Q: What does RPBE on r2SCAN geometries give for copper in place of an tungsten atom in amorphous W2C (site-averaged) (remark: not checked against measurements; a learned potential made the glass; some hops end in hardly any well; sites were chosen for an easy hop of the host's atom)?
A: The migration barrier into a neighboring W vacancy is 0.24 eV.

Q: What does RPBE//r2SCAN+rVV10 give for the reaction HfCp(NMe2)3 → Hf(C5H5)(NMe2)2* + NMe2* (HfCp(NMe2)3 = (cyclopentadienyl)tris(dimethylamido)hafnium) on clean TiN(100) (surface cell area 1.16 nm²) (remark: not checked against measurements)?
A: The E(adsorbed products) − E(separated reactants), with the surface annealed is 1.63 eV.

Q: What does transition-state theory on r2SCAN+rVV10 give for the reaction Al-O + NH3 → Al-NH2 + H-O of one molecule with one Al-O bond in HfAl2O5 in non-crystalline form (representative scissile bond of 1.82 Å, attacked Al center 5-fold coordinated by O, departing O 3-fold by Al, angled 98° and 132° from that bond) (remark: not checked against measurements; a learned potential made the glass; other bonds change too; the search is unsure in glasses with a metal; includes the molecule's move from another atom, where it may react more easily; the attacked bond doesn't fully break; no tunnelling or back reaction)?
A: The log10 rate coefficient (s⁻¹, molecule already at the bond, 400 °C) is 2.2 and the log10 rate coefficient (s⁻¹, molecule already at the bond, 900 °C) is 6.8.

Task: estimate the scalar-relativistic r2SCAN result for the magnesium–silicon neutral-atom pair in isolation (lowest-lying state found, unrestricted orbitals).
Answer: number of unpaired electrons (n_α − n_β) at r = 1.2 Å 2, number of unpaired electrons (n_α − n_β) at r = 1.3 Å 2, number of unpaired electrons (n_α − n_β) at r = 1.4 Å 2, number of unpaired electrons (n_α − n_β) at r = 1.5 Å 2, number of unpaired electrons (n_α − n_β) at r = 1.6 Å 2 and number of unpaired electrons (n_α − n_β) at r = 1.8 Å 2

Q: What does r2SCAN give for an In atom (bonded to 5 O; to 4 O without the defect; 3.30 Å from the defect) at an O vacancy (charge +2; the missing O was bonded to 1 In, 1 Ga and 1 Zn; nearest metals Zn at 2.3 Å, In at 3.3 Å, Ga at 3.3 Å and In at 3.6 Å) in amorphous InGaZnO4 of low density (4.75 g/cm³) (remark: such values missed their lab check, which had only other elements; a learned potential made the glass)?
A: The QCC C_Q for In-115 is -298 MHz and the quadrupolar asymmetry parameter η_Q is 0.62.

Q: What does r2SCAN+rVV10 give for an F atom (bonded to Hf of the surface; accepting an H bond from O) of reacted HF (split into F (on Hf) and H (on O)) on amorphous HfO2 with 6.7 OH per nm² (coverage 0.84 per nm²) (remark: one small patch, and a learned potential made the glass; other products may be lower)?
A: The d(F–Hf_surf) is 2.00 Å, the H···A hydrogen-bond length (accepted from O) is 1.97 Å and the height h above the top non-H atom of the adsorbate-free slab is -1.7 Å.

Task: estimate the r2SCAN + Kubo-Greenwood on PBEsol geometries result for site-exchange disorder in Al3Hf in I4/mmm (D0_22 structure, long-range order parameter S = 0.75 (1 = ordered, 0 = random), static lattice, orientationally averaged) (remark: not checked against measurements; spin-orbit coupling, which is left out, would probably raise it).
Answer: residual electrical resistivity 130 μΩ·cm

Task: estimate the ωB97M-V//ωB97X-D3(BJ) result for the gas-phase dissociation ZrMe(OMe) → ZrMe + OCH3 (remark: not checked against measurements; a ground state's spin is unsure).
Answer: dissociation energy at 0 K 4.87 eV